DFT results

With r²SCAN+rVV10, we obtain for CH2ClI (space group Pna2_1, no. 33) a CBM effective mass of 2.30 m₀.
Calculations on TlNpS2Cl (space group P2_1/m, no. 11) with r²SCAN+rVV10 yield a CBM effective mass of 8.30 m₀.
Calculations on layered perovskite Li2La2Ti3O10 with r²SCAN yield a CBM effective mass of 0.67 m₀.
Calculations on CsUPo2 (space group P6_3/mmc, no. 194) with r²SCAN+rVV10 yield a CBM effective mass of 0.40 m₀.
Calculations on MnSbO4 (space group Cmmm, no. 65) with r²SCAN+U yield a CBM effective mass of 7.20 m₀.
With r²SCAN+rVV10, we obtain for LaAgSn2Se4 (space group P2/m) a CBM effective mass of 0.37 m₀.
Calculations on NiZrF6 (space group R-3) with r²SCAN+U yield a CBM effective mass of 30.00 m₀.
With r²SCAN, we obtain for Ac2CuGaO6 (space group P4/mmm, no. 123) a CBM effective mass of 1.30 m₀.
Calculations on Rb2SrMnBr6 (space group Fm-3m) with r²SCAN+U+rVV10 yield a CBM effective mass of 0.86 m₀.
Calculations on LaC2IO6 (space group C2/c, no. 15) with r²SCAN yield a CBM effective mass of 6.10 m₀.
With r²SCAN+U+rVV10, we obtain for Ag2HgMnCl6 (space group R3, no. 146) a CBM effective mass of 0.52 m₀.
Calculations on Bi2InNbO7 (space group Imma) with r²SCAN yield a CBM effective mass of 0.66 m₀.